Calculated properties

a single Ni adatom at a close-packed step of Ta(110) was studied in transition-state theory on r2SCAN+rVV10 with PBEsol's prefactor (remark: this method missed its lab check on barriers; the slab's magnetism may be an artefact), where its step-edge diffusion hop rate per path along the lower side of the step at 25 °C equals 6400 s⁻¹, its step-edge diffusion hop rate per path along the lower side of the step at 100 °C equals 350000 s⁻¹, its step-edge diffusion hop rate per path along the lower side of the step at 250 °C equals 3.4e+07 s⁻¹ and its step-edge diffusion hop rate per path along the lower side of the step at 400 °C equals 4.2e+08 s⁻¹.

one In adatom at the A step of Al(111), the step with a square microfacet was studied in transition-state theory on RPBE with r2SCAN+rVV10's prefactor (remark: the same calculation in r2SCAN+rVV10 missed its lab check on barriers; only a scale, as the barrier is under 3 kT), where its step-edge diffusion hop rate per path along the lower side of the step at 400 °C equals 1.2e+11 s⁻¹.

a single Zn adatom at a close-packed step of Rh(100) was studied in transition-state theory on RPBE with PBEsol's prefactor (remark: the same calculation in r2SCAN+rVV10 missed its lab check on barriers), where its step-edge diffusion hop rate per path along the lower side of the step at 25 °C equals 660000 s⁻¹, its step-edge diffusion hop rate per path along the lower side of the step at 100 °C equals 1.5e+07 s⁻¹, its step-edge diffusion hop rate per path along the lower side of the step at 250 °C equals 5.6e+08 s⁻¹ and its step-edge diffusion hop rate per path along the lower side of the step at 400 °C equals 4.1e+09 s⁻¹.